cubic CdS (cadmium sulfide) (F4̄3m), slip by 1/2[110] on the (001) plane, between atomic planes 1.47 Å apart by r2SCAN meta-GGA (remark: not checked against measurements) → γus (normal and lateral relaxation) 1167 mJ/m², fractional slip displacement at the energy maximum, with lateral as well as normal relaxation 0.5
gas-phase dissociation IrCp(NCMe) → IrCp + MeCN, NCMe: acetonitrile by PBE0-D3(BJ)//ωB97X-D3(BJ) (remark: not checked against measurements) → bond dissociation energy at 0 K 1.91 eV
CH₃F adsorption on Si-terminated MnP-type RhSi(011), axes ordered b < a < c by rev-vdW-DF2 (remark: this method missed its lab check) → adsorbate binding energy (negative = attractive) -0.30 eV, formation energy relative to CH₄(g), HF(g) and H₂(g) 0.81 eV
amorphous multicomponent oxide with In, Ga and Zn cations in a mole ratio of 5:1:6, Ga atom (bonded to 4 O; 3.90 Å from the defect) at interstitial H (charge +1; as a hydroxyl; nearest metals Zn at 2.5 Å, Zn at 2.6 Å, In at 2.7 Å, In at 3.0 Å and Zn at 3.3 Å) by LAK on r2SCAN geometries (remark: such values missed their lab check; a learned potential made the glass; the sign means little, as η is near 1) → ⁷¹Ga quadrupolar coupling constant C_Q 18.7 MHz
wurtzite GaN, chlorine on the nitrogen site, in its lowest form at each charge by HSE06 hybrid DFT (remark: not checked against measurements) → relaxation volume in charge state +2 with the Fermi level at the valence band maximum 14.7 Å^3, trace of the relaxation volume tensor for q = +2, EF at the CBM 26.9 Å^3, change in formation energy per unit tensile biaxial strain in the (001) plane for charge state +2 with the Fermi level at the valence band maximum -330 meV/%, slope of defect formation energy vs. tensile strain, uniaxial stress along [100], charge +2, Fermi level at the valence band edge -112 meV/%
bare rutile TiO2(110), ordered monolayer of the thiol C4H10S (R-SH → RS* + H*, R = butyl, H* on a surface anion) by optB88-vdW on rev-vdW-DF2 geometries (remark: this kind of calculation missed its lab check; sensitive to the slab's thickness; at one density or more, not every molecule is bonded to the surface; at one density or more, protons moved, so the layer isn't quite the equation's product) → optimal packing density among 2.61, 3.49 and 5.23 (lowest energy per molecule) 3.49 molecules/nm²
interstitial H in amorphous In-Ga-Zn oxide (In:Ga:Zn = 5:1:3), 168-atom sample no. 4, Fermi level at the conduction band minimum, against ½H2 by r2SCAN meta-GGA (remark: a learned potential made the glass; not checked against measurements; the trap may ionise in a larger cell; includes a lasting rearrangement of the glass) → E_form at the most stable site (OH beside 2 trapped e⁻, q = -1) 0.57 eV
gas-phase reaction Ru(C6H6) + Si(OH)4 → RuH(OSi(OH)3)(C6H6), second reactant: a molecular model of a silanol, in a model with no Si-H; surface modeled: silica by ωB97X-D3(BJ) → second reactant's reacting H–O bond length 0.96 Å, Mayer bond order (MBO) of the reactive H–O bond in the second reactant 0.94
the second intermediate in the aqueous cleavage of the Si-Si bond of SiH2(OH)-SiF3 (a cluster model of silicon) by OH⁻, 3 further explicit waters, etchant at 1 mol/L, associative path; at this point: with the bond broken and a new group on the center by B3LYP-D4/C-PCM → Si–Si(leaving group) distance 4.115 Å
adsorbed SiCl₂N(C(CH₃)(NCH(CH₃)₂))(CH(CH₃)₂) on NiSi(111) (Ni/Si termination) by rev-vdW-DF2 (remark: this method missed its lab check) → formation energy, gas references CH₄, NH₃, SiH₄, HCl and H₂ 2.56 eV
aqueous conversion of [Mn(OH)3(H2O)]⁻ (distorted tetrahedral, sextet) to [Mn(OH)3]⁻ (trigonal planar, sextet), balanced by liquid water by LC-ωPBE-D3(BJ)/SMD//B3LYP-D4 with no outer waters (remark: not checked against measurements) → ΔG° at 25 °C 7.1 kJ mol⁻¹
HfO₂:Dy (12.5 cat%) in the monoclinic P21/c phase with compensating V_O on 3.12% of sites, stress-free, one quasi-random Hf28Dy4O62 cell by DFT-LDA → average low-frequency dielectric constant at constant strain 17.2, smallest eigenvalue of the static εr tensor at zero strain change 14.8, ε2^S (static, ε1^S ≤ ε2^S ≤ ε3^S, principal values) 17.6, highest principal static relative permittivity at constant strain 19.3
cyclic CH₂CH₂CH₂CHCH₂CH₂CHCH adsorbed on the Ir(211) surface by rev-vdW-DF2 (remark: this method missed its lab check) → formation energy relative to CH₄(g) and H₂(g) 4.90 eV
amorphous SiO₂ with 4.1 OH per 100 Å² of surface, reaction MoOF4 → MoOF3* + F* at a full inhibitor layer of bis(dimethylamino)dimethylsilane (bound by SiMe2(NMe2)2 + H* → SiC4H12N* + C2H7N; 2.1 per nm²), 1.45 nm² cell, gas at 10 Pa by transition-state theory on optB88-vdW//r2SCAN+rVV10 (remark: not checked against measurements; from a constrained structure, not a true saddle; one patch of a glass that a learned potential made; the slab has a lower form; with estimated vibrations) → log10(k/s⁻¹) from the adsorbed state at 400 °C 0.7
gas-phase reaction ZnH(tBu) → ZnH2 + Me2C=CH2 by r2SCAN-D4//PBE0-D3(BJ) (remark: not checked against measurements) → molar enthalpy of reaction, Δ_rH_m, at 298 K 73.1 kJ mol⁻¹
AlBrI₂ → AlBrI + I (gas phase) by r2SCAN-D4//ωB97X-D3(BJ) (remark: not checked against measurements) → bond dissociation energy at 0 K 3.28 eV
the aqueous conversion of [Zr(H3SiO4)2(OH)2(H2O)3] (pentagonal bipyramidal, singlet, ligand bound by 2 O, protonated at O ×6) to [Zr(H3SiO4)2(OH)2(H2O)2] (octahedral, singlet, ligand bound by 2 O, protonated at O ×6), balanced by liquid water; ligand, in any protonation state: silicate by ωB97M-V/SMD//B3LYP-D4 with no outer waters (remark: not checked against measurements) → ΔG° at 25 °C -19.5 kJ mol⁻¹
In–N bond cleavage in In(OH)₂(H₂O)-NH₂ (a cluster model of InN) by HBr in aqueous solution, 3 further explicit waters, etchant at 1 mol/L, its parts already together, a path on which the metal first binds the new group by PBE0-D3(BJ)/SMD//B3LYP-D4 (remark: this method missed its lab check; includes the metal's uptake of water; the metal may hold too few waters) → G_rel of the reactant complex (RC) at 25 °C, with the infinitely separated reactants set to zero -47.9 kJ mol⁻¹, relative Gibbs energy of TS1 (In-Br formation, 25 °C, separated reactants taken as zero) -39.0 kJ mol⁻¹, relative Gibbs energy ΔG of the intermediate (bond uncleaved, incoming non-water group bound to the metal, 25 °C, separated reactants as zero) -68.2 kJ mol⁻¹, free energy of the second transition state (In–N bond breaking) relative to the isolated reactants at 25 °C -23.2 kJ mol⁻¹, Gibbs energy ΔG of the post-reactive complex relative to the reactants at infinite separation (25 °C) -57.7 kJ mol⁻¹
a-InGaO (In:Ga = 3:1), In atom (bonded to 6 O at 2.09 to 2.55 Å), defect-free, quenched sample 1 by r2SCAN with semicore states (remark: such values missed their lab check, which had only other elements; a learned potential made the glass) → ¹¹⁵In C_Q 352 MHz
TiCl₄(AsH₃) → TiCl₃(AsH₃) + Cl (gas phase) by ωB97M-V//ωB97X-D3(BJ) (remark: not checked against measurements) → bond dissociation energy at 0 K 3.08 eV
the gas-phase reaction InF3 + H2S → InF2(SH) + HF by PBE0-D3(BJ) → imaginary frequency of the transition state (absolute value) 623 1/cm, length of the S-H bond being cleaved at the first-order saddle point 1.522 Å, length of the In-F bond being cleaved at the first-order saddle point 2.085 Å, F-H distance of the forming bond at the TS 1.329 Å, In-S distance of the forming bond at the TS 2.546 Å
isolated Al₂O₃(100) slab of 6 cation layers built from the θ phase (C2/m), indexed on a 11.8 × 2.9 × 5.6 Å cell, 2×1 cell, with 2 × (O replaced by NH) on each face per 33 Å² cell by one-shot HSE06 on r2SCAN+rVV10 orbitals and geometries (remark: not checked against measurements; sensitive to the arrangement of H; the k-mesh can miss a band edge) → ionization energy averaged over both surfaces 6.37 eV, Eea averaged over the two sides 0.87 eV, computed band-gap energy (counting any surface states) 5.50 eV
tetragonal HfO₂:Si (P42/nmc, Si at 6.25% of cations), clamped to the polar phase's (001) plane at -1% biaxial strain, in its own lowest orientation, one quasi-random Hf30Si2O64 cell by DFT-LDA (remark: not checked against measurements; the tetragonal cell is distorted, and is tetragonal only on average) → pseudocubic lattice parameter, shortest axis 4.899 Å, intermediate pseudocubic lattice constant 5.025 Å, pseudocubic long-axis length 5.155 Å
the gas-phase dissociative ionization e⁻ + AlMe(OMe)2 → AlMe(OMe) + OCH3⁺ (rearranged) + 2 e⁻ by ωB97M-V//ωB97X-D3(BJ) (remark: not checked against measurements) → 0 K thermochemical threshold energy 12.13 eV